Computed values

At the DFT-PBEsol level, B2 SiRu shows an atomic volume of 12.3 Å³ per atom.
According to MACE-MPA-0 (machine-learned potential), Ta₃CN₂ [Amm2] has an atomic volume of 11.5 Å³ per atom.
According to DFT-PBE, WAu [Pm-3m] has an atomic volume of 16.9 Å³ per atom.
According to DFT (LDA), Ga₂Te₃ (gallium telluride) [Cc] has an atomic volume of 29.4 Å³ per atom.
At the DFT-r2SCAN level, Sn₃WO₈ (tin tungsten oxide) [Immm] shows an atomic volume of 12.1 Å³ per atom.
According to DFT-PBEsol, WRuO₄ (tungsten ruthenium oxide) [Cmmm] has an atomic volume of 10.7 Å³ per atom.
According to r²SCAN+D3(BJ), LuOBiS₂ [P4/nmm] has an atomic volume of 20.7 Å³ per atom.
According to DFT (LDA), CaI2 [Pnnm] has an atomic volume of 38.0 Å³ per atom.